Simulation summary

Q: What does HSE give for AgNO3 (No. 18)?
A: The theoretical band gap is 4.01 eV.